Computed values

[ωB97X-D3(BJ)] gas-phase TS for protolytic formation of IrClF5 from IrF6 and HCl with release of HF, quartet path, step 2 of 2: H-F internuclear distance for the bond formed in going from reactants to products = 0.95 Å, MBO(H–F) for the bond formed during the reaction = 0.88
[ωB97X-D3(BJ)] the transition state of the gas-phase reaction HF + Si(OH)(OSiH3)3 → H2O + SiF(OSiH3)3, singlet path; second reactant: a molecular model of a lone silanol; surface modeled: silica: H-F distance (breaking bond) = 1.34 Å, Mayer bond index of the breaking H···F bond = 0.27, Si-O distance (breaking bond) = 1.80 Å, Mayer bond index of the breaking Si···O bond = 0.83, r(H–O) for the bond being formed = 1.07 Å, Mayer's bond order for the nascent hydrogen-oxygen bond = 0.66